With r2SCAN meta-GGA, we obtain for an O atom (bonded to 1 In, 1 Ga and 1 Zn; 3.91 Å from the defect) at interstitial H (charge -1; as H on metal; nearest metals In at 1.9 Å, Zn at 2.1 Å, Ga at 2.1 Å, Zn at 2.3 Å and In at 3.1 Å) in amorphous InGaZnO4 (remark: not checked against measurements; a learned potential made the glass; usually not the lowest form at this charge; without the cell's charged background, about 0.2 eV higher per unit of positive charge; with the core hole its sign may differ) an initial-state O 1s binding-energy shift (relative to its element's mean in the defect-free film) of -0.32 eV and an initial-state O 1s binding-energy shift (relative to the same atom without the defect) of -0.15 eV.